{"compound": "Si0.5Ge0.5(100)-p(2×2) (clean, asymmetric-dimer model)", "system": "Ta atom (bonded to 5 Cl, and to Ge of the surface) of intact adsorbed TaCl5, coverage 0.82 × 10¹⁴ cm⁻²", "method": "r2SCAN+rVV10", "remark": "one random arrangement of the alloy; partly dissociated, with a bond stretched by over 18%", "smallest bond length d(Ta–Cl) [Å]": 2.25, "Ta-Cl bond length (max) [Å]": 2.84, "Ta–Ge(surf) bond length [Å]": 2.73, "vertical position with respect to the top non-H surface atom prior to adsorption [Å]": 2.3}